First-principles data

At the HSE06 hybrid DFT level, B substituting for Cu in Cu2HgSnTe4 (I-42m) (1 in 8) shows a computed electronic gap between occupied and empty levels of 0.000 eV.
At the r2SCAN0 level, Cl substituting for S in CsCu3S2 (P-3m1) (1 in 12) shows a computed electronic gap between occupied and empty levels of 2.032 eV, a total spin moment per cell of 1 μB and a max. atomic spin moment m_s of 0.132 μB.
According to r2SCAN meta-GGA, In substituting for Hg in AgCuHgSiSe4 (I-4) (1 in 4) has a computed electronic gap between occupied and empty levels of 0.000 eV.
At the HSE06 hybrid DFT level, Hf substituting for Zn in stannite Cu2ZnGeSe4 (I-42m) (1 in 4) shows a computed electronic gap between occupied and empty levels of 0.000 eV.
At the HISS+SOC level, hexagonal Ge2Bi2Te5 (P-3m1) shows a computed electronic gap between occupied and empty levels of 0.072 eV.
At the DFT (PBEsol) level, a substitutional Pb impurity at the Al site (Pb_{Al}) (site 1 of 3) in InAl3B2P6 (P3m1) (1 in 9) shows a computed electronic gap between occupied and empty levels of 0.000 eV.
At the r2SCAN-L level, In4GaAlSb6 (P3m1) shows a computed electronic gap between occupied and empty levels of 0.000 eV.
At the HSE03 level, a substitutional Zr impurity at the Ru site (Zr_{Ru}) in FeSi-type RuGe (1 in 16) shows a computed electronic gap between occupied and empty levels of 0.000 eV.